Simulation summary

Task: estimate the LDA result for VZrS3Se (Pm).
Answer: density of states N(E) averaged over approximately EF ± 0.2 eV 0.578 states/eV per atom, spin polarization around the Fermi energy 81.47 % and largest local magnetic moment (spin contribution) 0.972 Bohr magnetons

Q: What does PBEsol give for PdNiHf8 (P4/mmm) (-2% uniaxial strain along [110])?
A: The density of states N(E) averaged over approximately EF ± 0.2 eV is 1.018 states/eV per atom, the E_strained − E_unstrained is 2.970 meV atom⁻¹ and the uniaxial stress σ (positive in tension) is -2.242 GPa.

Task: estimate the SCAN result for SiPd2 (I4/mmm) (+3.38% shear strain between [100] and [001]).
Answer: density of states N(E) averaged over approximately EF ± 0.2 eV 0.334 states/eV per atom

Q: What does LDA give for RuCuZn2 (P4/mmm)?
A: The density of states N(E) averaged over approximately EF ± 0.2 eV is 0.388 states/eV per atom and the avg. Fermi velocity vF is 4.573 10⁵ m/s.

Q: What does LDA give for A15 Ta3Au (Pm-3n) (+2.4% uniaxial strain along [110], other dimensions held)?
A: The density of states N(E) averaged over approximately EF ± 0.2 eV is 1.492 states/eV per atom.

Task: estimate the PBEsol result for InSc2Se (P63/mmc).
Answer: density of states N(E) averaged over approximately EF ± 0.2 eV 0.581 states/eV per atom, shear modulus (VRH average) 42.14 GPa, modulus of elasticity (Hill average) 106.7 GPa, C11 114.8 GPa, C12 46.02 GPa and C13 59.17 GPa

Task: estimate the LDA result for Al2Mn (P4/mmm).
Answer: density of states N(E) averaged over approximately EF ± 0.2 eV 0.684 states/eV per atom, avg. Fermi velocity vF 3.191 10⁵ m/s, spin polarization around the Fermi energy 6.89 % and largest local magnetic moment (spin contribution) 1.262 Bohr magnetons

Q: What does PBEsol give for Cr2MnSiSe6 (R3) (+2% biaxial strain in the (0001) plane, other dimensions held)?
A: The density of states N(E) averaged over approximately EF ± 0.2 eV is 0.407 states/eV per atom, the spin polarization around the Fermi energy is 49.66 %, the largest local magnetic moment (spin contribution) is 3.625 Bohr magnetons, the E_strained − E_unstrained is 8.557 meV atom⁻¹ and the average in-plane stress (tensile positive) is 3.382 GPa.

Q: What does r2SCAN give for ZnFeSr2O6 (Fm-3m)?
A: The density of states N(E) averaged over approximately EF ± 0.2 eV is 0.417 states/eV per atom and the spin polarization around the Fermi energy is -92.75 %.

Q: What does r2SCAN give for orthorhombic copper germanium selenide (+0.75% uniaxial strain along [010])?
A: The density of states N(E) averaged over approximately EF ± 0.2 eV is 0.127 states/eV per atom, the E_strained − E_unstrained is 0.292 meV atom⁻¹ and the uniaxial stress σ (positive in tension) is 0.648 GPa.

Task: estimate the r2SCAN result for SnV2 (I4/mmm) (+4.5% biaxial strain in the (001) plane, other dimensions held).
Answer: density of states N(E) averaged over approximately EF ± 0.2 eV 0.646 states/eV per atom, avg. Fermi velocity vF 3.180 10⁵ m/s, E_strained − E_unstrained 64.16 meV atom⁻¹ and average in-plane stress (tensile positive) 13.18 GPa

Q: What does HSE06 give for Zr2Nb2B3 (C2/m) (on the lattice of Zr2Nb2C3)?
A: The density of states N(E) averaged over approximately EF ± 0.2 eV is 0.361 states/eV per atom.

Task: estimate the MS1 result for HgSnPb2S4 (P2/m) (on the lattice of Pb2SnHgSe4).
Answer: density of states N(E) averaged over approximately EF ± 0.2 eV 0.086 states/eV per atom

Q: What does rev-vdW-DF2 give for Ge2TiSe2Te2 (C2/m) (remark: doubtful: the cell's symmetry or starting geometry may have kept it from a lower structure)?
A: The density of states N(E) averaged over approximately EF ± 0.2 eV is 0.307 states/eV per atom.

Q: What does MS-B86bl give for AlNiCu (P3m1)?
A: The density of states N(E) averaged over approximately EF ± 0.2 eV is 0.690 states/eV per atom.

Q: What does HSE06 give for AlCoRuMo (Pmmm)?
A: The density of states N(E) averaged over approximately EF ± 0.2 eV is 0.252 states/eV per atom, the spin polarization around the Fermi energy is 44.18 %, the shear modulus (VRH average) is 116.8 GPa, the modulus of elasticity (Hill average) is 298.4 GPa, the largest local magnetic moment (spin contribution) is 1.802 Bohr magnetons and the VRH Poisson's ratio is 0.277.

Task: estimate the mBEEF result for Ti2CuSb3 (P-4m2) (+5.4% shear strain between [100] and [001]).
Answer: density of states N(E) averaged over approximately EF ± 0.2 eV 0.715 states/eV per atom

Q: What does r2SCAN give for Zr4C2AsSe (P-6m2) (on the lattice of Ti4C2AsSe)?
A: The density of states N(E) averaged over approximately EF ± 0.2 eV is 0.321 states/eV per atom.

Task: estimate the LDA result for FeSc2Mg (P4/mmm) (-2% biaxial strain in the (001) plane) (remark: doubtful).
Answer: density of states N(E) averaged over approximately EF ± 0.2 eV 0.512 states/eV per atom and avg. Fermi velocity vF 3.818 10⁵ m/s

Task: estimate the r2SCAN result for Al6Cu3Co (P3m1).
Answer: density of states N(E) averaged over approximately EF ± 0.2 eV 0.172 states/eV per atom, shear modulus (VRH average) 90.54 GPa, modulus of elasticity (Hill average) 219.5 GPa, C11 241.9 GPa, C12 81.44 GPa and C13 48.49 GPa

Task: estimate the r2SCAN+D3(BJ)-ATM result for SnZrSSe3 (Cm) (+1.6% biaxial strain in the (100) plane).
Answer: density of states N(E) averaged over approximately EF ± 0.2 eV 0.141 states/eV per atom, E_strained − E_unstrained 4.507 meV atom⁻¹ and average in-plane stress (tensile positive) 1.743 GPa

Task: estimate the r2SCAN+rVV10 result for Bi3PtNi (P21/m) (at 4 GPa).
Answer: density of states N(E) averaged over approximately EF ± 0.2 eV 0.441 states/eV per atom

Task: estimate the LDA result for TiBrI2 (Ama2) (+1% uniaxial strain along [010]) (remark: doubtful: the k-mesh, or the interpolation on it, may be too coarse).
Answer: density of states N(E) averaged over approximately EF ± 0.2 eV 1.155 states/eV per atom, spin polarization around the Fermi energy 83.29 % and largest local magnetic moment (spin contribution) 0.528 Bohr magnetons

Task: estimate the AM05 result for GaCr7 (I4/mmm) (remark: doubtful).
Answer: density of states N(E) averaged over approximately EF ± 0.2 eV 0.654 states/eV per atom, spin polarization around the Fermi energy 3.58 % and largest local magnetic moment (spin contribution) 1.053 Bohr magnetons